First-principles data

the reaction Ru(CO)4* → Ru(CO)3* + CO* on Ru/Si-terminated CsCl-type RuSi(110) precovered with 14.4 Si per nm², 0.97 nm² cell; harmonic transition-state theory on RPBE//rev-vdW-DF2 (remark: may be too fast, as any rise to the separated fragments isn't counted); log10 γ at 300 °C, γ = reaction probability per gas-surface collision: -4.8
reaction Ru(cymene)(chd)* → Ru(cyclo[CH2CHCHCHCHCH])(cymene)* + H* on Ru(0001) precovered with 7.5 O per nm², 1.59 nm² cell, chd: 1,3-cyclohexadiene, cymene: p-cymene; harmonic transition-state theory on optB88-vdW//rev-vdW-DF2 (remark: the same calculation in rev-vdW-DF2 missed its lab check on clean surfaces' barriers; any barrier to entering the layer is left out; may be too fast, as any rise to the separated fragments isn't counted); log10 of the reactive sticking coefficient at 300 °C, neglecting site blocking by the layer: 0.0
the reaction TaCl5* → TaCl4* + Cl* on Al-terminated Al3Ta(110) precovered with 17.9 Ta per nm², 1.4 nm² cell; harmonic transition-state theory on rev-vdW-DF2 (remark: this method missed its lab check on clean surfaces' barriers; may be too fast, as any rise to the separated fragments isn't counted; further bonds break past the saddle); log10 γ at 300 °C, γ = reaction probability per gas-surface collision: 0.0
reaction TiCpCl3* → TiCpCl2* + Cl* on Si-terminated C54-TiSi2(111) precovered with 5.1 I per nm², 1.36 nm² cell; harmonic transition-state theory on RPBE//rev-vdW-DF2 (remark: any barrier to entering the layer is left out; may be too fast, as any rise to the separated fragments isn't counted); log10 of the reactive sticking coefficient at 300 °C, neglecting site blocking by the layer: -16.6
MoO2Cl2(ads) → MoOCl2(ads) + O(ads) on Mo(321) at a CO precoverage of 7.2 nm⁻², 1.11 nm² cell; harmonic transition-state theory on optB88-vdW//rev-vdW-DF2 (remark: the same calculation in rev-vdW-DF2 missed its lab check on clean surfaces' barriers; the layer rearranges into a higher form than its reference, and a lower one may exist; may be too fast, as any rise to the separated fragments isn't counted); log10 of the reactive sticking coefficient at 300 °C, neglecting site blocking by the layer: 0.0
reaction CoCp(CO)2* → Co(CO)2* + (Cp)* on Si-terminated CoSi2(111) precovered with 2.0 (Cp) per nm², 1.49 nm² cell; harmonic transition-state theory on rev-vdW-DF2 (remark: this method missed its lab check on clean surfaces' barriers; the layer rearranges into a higher form than its reference, and a lower one may exist; the search may have missed a lower arrangement of the layer; any barrier to entering the layer is left out; DFT didn't follow the whole path; may be too fast, as any rise to the separated fragments isn't counted); log10 of the reactive sticking coefficient at 300 °C, neglecting site blocking by the layer: -5.6
SiH3N(CH3)2* dissociation to SiH2N(CH3)2* + H* on the (10-12) face of Si-terminated NbSi2 carrying 3.9 CH3O per nm², 1.53 nm² cell; harmonic transition-state theory on rev-vdW-DF2 (remark: this method missed its lab check on clean surfaces' barriers; the layer rearranges into a higher form than its reference, and a lower one may exist; may be too fast, as any rise to the separated fragments isn't counted); log10 of the reactive sticking coefficient at 300 °C, neglecting site blocking by the layer: 0.0
reaction Rh(acac)(cod)* → Rh(cyclo[CH2CH2CHCHCH2CHCHCH])(acac)* + H* on Rh(211) precovered with 11.2 B per nm², 1.78 nm² cell, acac: acetylacetonate, cod: 1,5-cyclooctadiene; harmonic transition-state theory on optB88-vdW//rev-vdW-DF2 (remark: the same calculation in rev-vdW-DF2 missed its lab check on clean surfaces' barriers; the barrier may be far too high, as the path may not begin at the reactant's lowest pose; may be too fast, as any rise to the separated fragments isn't counted); log10 γ at 300 °C, γ = reaction probability per gas-surface collision: 0.0
reaction Ni(Me-amd)2* → Ni(CH3NC(CH3)NCH2)(Me-amd)* + H* on Ni/Si-terminated NiSi(111) precovered with 2.6 N(CH3)2 per nm², 1.54 nm² cell, Me-amd: N,N'-dimethylacetamidinate; harmonic transition-state theory on optB88-vdW//rev-vdW-DF2 (remark: the same calculation in rev-vdW-DF2 missed its lab check on clean surfaces' barriers; the surface itself rearranges; the layer rearranges into a higher form than its reference, and a lower one may exist; only an estimate, as no saddle converged; may be too fast, as any rise to the separated fragments isn't counted); log10 of the reactive sticking coefficient at 300 °C, neglecting site blocking by the layer: 0.0
scission of Si3H8* into SiH3SiH2* and SiH3* on Si-terminated MoSi2 (112) in its tetragonal form, precovered with 1.8 C6H6 per nm², 1.65 nm² cell; harmonic transition-state theory on RPBE//rev-vdW-DF2 (remark: only an estimate, as no saddle converged); log10 of the reactive sticking coefficient at 300 °C, neglecting site blocking by the layer: -15.6
scission of SiH3N(CH3)2* into N(CH3)2* and SiH3* on Si-terminated WSi2 (112) in its tetragonal form, precovered with 4.8 CH3 per nm², 1.24 nm² cell; harmonic transition-state theory on RPBE//rev-vdW-DF2 (remark: the layer rearranges into a higher form than its reference, and a lower one may exist; may be too fast, as any rise to the separated fragments isn't counted); log10 of the reactive sticking coefficient at 300 °C, neglecting site blocking by the layer: -29.4
the reaction Ru(Me-amd)2(CO)2* → Ru(Me-amd)(CO)2* + Me-amd* on Al-terminated RuAl(100) precovered with 14.9 Al per nm², 1.61 nm² cell, Me-amd: N,N'-dimethylacetamidinate; harmonic transition-state theory on RPBE//rev-vdW-DF2 (remark: the surface itself rearranges; the layer is metastable; DFT didn't follow the whole path; may be too fast, as any rise to the separated fragments isn't counted); log10 γ at 300 °C, γ = reaction probability per gas-surface collision: -25.4
reaction NiCp(NO)* → Ni(cyclo[CCHCHCHCH])(NO)* + H* on Al/Ni-terminated NiAl(110) precovered with 10.7 H per nm², 0.94 nm² cell; harmonic transition-state theory on optB88-vdW//rev-vdW-DF2 (remark: the same calculation in rev-vdW-DF2 missed its lab check on clean surfaces' barriers; the barrier may be too high, as the path starts above the reactants' lowest state; the layer rearranges into a higher form than its reference, and a lower one may exist; may be too fast, as any rise to the separated fragments isn't counted); log10 of the reactive sticking coefficient at 300 °C, neglecting site blocking by the layer: -7.2
dissociation of adsorbed MoF6 into adsorbed MoF5 and F on the Cl-covered, Si-terminated Mo3Si(110) surface (7.4 Cl nm⁻²), 1.35 nm² cell; harmonic transition-state theory on optB88-vdW//rev-vdW-DF2 (remark: the same calculation in rev-vdW-DF2 missed its lab check on clean surfaces' barriers; the layer rearranges into a higher form than its reference, and a lower one may exist; any barrier to entering the layer is left out; may be too fast, as any rise to the separated fragments isn't counted); log10 of the reactive sticking coefficient at 300 °C, neglecting site blocking by the layer: 0.0
reaction Ir(MeCp)(chd)* → Ir(chd)* + (MeCp)* on Ir(111) precovered with 5.6 CO per nm², 1.61 nm² cell, chd: 1,3-cyclohexadiene; harmonic transition-state theory on r2SCAN+rVV10//rev-vdW-DF2 (remark: the same calculation in rev-vdW-DF2 missed its lab check on clean surfaces' barriers; any barrier to entering the layer is left out; DFT didn't follow the whole path); log10 of the reactive sticking coefficient at 300 °C, neglecting site blocking by the layer: -1.6
the reaction Si2H6* → SiH3SiH2* + H* on Ni-terminated δ-Ni2Si(100) (axes b < a < c) precovered with 5.7 Cl per nm², 1.05 nm² cell; harmonic transition-state theory on r2SCAN+rVV10//rev-vdW-DF2 (remark: the same calculation in rev-vdW-DF2 missed its lab check on clean surfaces' barriers; the barrier may be too high, as the path starts above the reactants' lowest state; the saddle has no imaginary mode on a rigid slab); log10 of the reactive sticking coefficient at 300 °C, neglecting site blocking by the layer: 0.0
IrCl(CO)3* dissociation to Ir(CO)3* + Cl* on the Al/Ir termination of IrAl(110), Cl-precovered at 5.9 nm⁻², 1.02 nm² cell; harmonic transition-state theory on rev-vdW-DF2 (remark: this method missed its lab check on clean surfaces' barriers; the layer rearranges into a higher form than its reference, and a lower one may exist; the barrier may be far too high, as the top wasn't joined to the reactant; no saddle, as the path falls straight to the products; may be too fast, as any rise to the separated fragments isn't counted); log10 of the reactive sticking coefficient at 300 °C, neglecting site blocking by the layer: 0.0
reaction Sc(MeCp)3* → Sc(cyclo[C(CH2)CHCHCHCH])(MeCp)2* + H* on Al/Sc-terminated Al3Sc(111) precovered with 2.0 (MeCp) per nm², 2.03 nm² cell; harmonic transition-state theory on optB88-vdW//rev-vdW-DF2 (remark: the same calculation in rev-vdW-DF2 missed its lab check on clean surfaces' barriers; the surface itself rearranges; any barrier to entering the layer is left out; may be too fast, as any rise to the separated fragments isn't counted); log10 of the reactive sticking coefficient at 300 °C, neglecting site blocking by the layer: -2.8
reaction TiCpCl3* → Ti(cyclo[CCHCHCHCH])Cl3* + H* on Al-terminated γ-TiAl(110) precovered with 5.8 C2H5 per nm², 1.37 nm² cell; harmonic transition-state theory on RPBE//rev-vdW-DF2 (remark: the surface itself rearranges; may include a further rebuilding of the surface; may be too fast, as any rise to the separated fragments isn't counted); log10 of the reactive sticking coefficient at 300 °C, neglecting site blocking by the layer: -45.7
SiH3CH3* ⟶ SiH2CH3* + H* on a 10.1 nm⁻² F-precovered, Si-terminated RhSi(011) surface (MnP type, b < a < c), 1.58 nm² cell; harmonic transition-state theory on rev-vdW-DF2 (remark: this method missed its lab check on clean surfaces' barriers; the layer has a lower arrangement that the search missed; the surface itself rearranges; counts from the reactant's rearranged layer; may include a further rebuilding of the surface; the barrier may be too low, as DFT didn't follow the whole path; any barrier to entering the layer is left out); log10 of the reactive sticking coefficient at 300 °C, neglecting site blocking by the layer: 0.0
reaction Pt(CH3)3(Cp)* → Pt(CH2)(CH3)2(Cp)* + H* on Si-terminated PtSi(011) (axes b < a < c) precovered with 5.7 I per nm², 1.58 nm² cell; harmonic transition-state theory on r2SCAN+rVV10//rev-vdW-DF2 (remark: the same calculation in rev-vdW-DF2 missed its lab check on clean surfaces' barriers; may be too fast, as any rise to the separated fragments isn't counted); log10 of the reactive sticking coefficient at 300 °C, neglecting site blocking by the layer: -23.3
reaction Cu(hfac)(cod)* → Cu(cyclo[CCH2CH2CHCHCH2CH2CH])(hfac)* + H* on Al-terminated θ-CuAl2(001) precovered with 1.6 hfac per nm², 1.83 nm² cell, cod: 1,5-cyclooctadiene, hfac: hexafluoroacetylacetonate; harmonic transition-state theory on rev-vdW-DF2 (remark: this method missed its lab check on clean surfaces' barriers; the barrier may be far too high, as the path may not begin at the reactant's lowest pose; the surface itself rearranges; the layer rearranges into a higher form than its reference, and a lower one may exist; may be too fast, as any rise to the separated fragments isn't counted); log10 of the reactive sticking coefficient at 300 °C, neglecting site blocking by the layer: -0.1